DFT results

formula & space group & theory & shear modulus [GPa] & Young's modulus [GPa] & Poisson ratio & density [g/cm³] & hydrostatic bulk modulus [GPa] & universal anisotropy index & measured \\
\hline
cubic In3P2O8 & I-43d & r2SCAN & 23.6 & 64.1 & 0.36 & 5.10 & 74.5 & 0.73 & In3P2O8 (cubic): density = 5.12 g/cm³ (calculated from X-ray cell) \\
rhombohedral Rh4Mg3Si & R-3m & r2SCAN & 85.5 & 217 & 0.27 & 7.66 & 158 & 0.03 & - \\
cubic AlCuScY & F-43m & r2SCAN & 35.5 & 92.3 & 0.30 & 4.53 & 77.4 & 0.51 & - \\
rhombohedral IrPbK3O6 & R-3c & r2SCAN & 28.7 & 72.6 & 0.26 & 5.67 & 46.8 & 1.6 & - \\
tetragonal Cu5Sc4La & P4/mmm & r2SCAN & 38.8 & 101 & 0.30 & 5.83 & 85.9 & 0.18 & - \\
MnIr3Zn2 & Cmmm & r2SCAN & 104 & 271 & 0.31 & 15.6 & 233 & 0.80 & - \\
tetragonal Zn8Ta & I4/mmm & r2SCAN & 48.5 & 127 & 0.31 & 9.01 & 114 & 0.23 & - \\
hexagonal In3AuCa3Si2 & P-62m & r2SCAN & 43.9 & 106 & 0.21 & 5.75 & 61.4 & 0.06 & - \\